Computed values

compound	system	functional	remark	total energy relative to the wurtzite structure [meV per formula unit]
rs-Ga0.75Sc0.25N with 8.33 cation% Lu	σ = 0, single SQS configuration, Ga32Sc12Lu4N48	DFT-PBEsol	the same calculation in r2SCAN+rVV10 missed its lab check	357.0